Simulation summary

Sb at the Σ13 (510)[001] symmetric tilt grain boundary in bcc Mo, 0.76 nm² per solute atom
functional: RPBE
remark: only its sign in r2SCAN was checked against measurements
Rice-Wang change in the work of separation per solute atom (negative if embrittling) (solute left where the cleavage finds it): -1.90 eV